Within r2SCAN+U, V₂MoSiO₆ (P1, #1) is found to have an rms displacement u_rms of Si along [100] at T = 298 K of 0.055 Å, a square root of the b-axis mean-square displacement of Si at 298 K of 0.055 Å, a u_rms of Si along c at 298 K of 0.055 Å, an rms displacement u_rms of O along [100] at T = 298 K of 0.065 Å, a square root of the b-axis mean-square displacement of O at 298 K of 0.064 Å and a u_rms of O along c at 298 K of 0.066 Å.

Zn(OH)2 (P212121) was studied in r²SCAN, where its rms displacement u_rms of H along [100] at T = 298 K equals 0.152 Å, its square root of the b-axis mean-square displacement of H at 298 K equals 0.151 Å and its u_rms of H along c at 298 K equals 0.172 Å.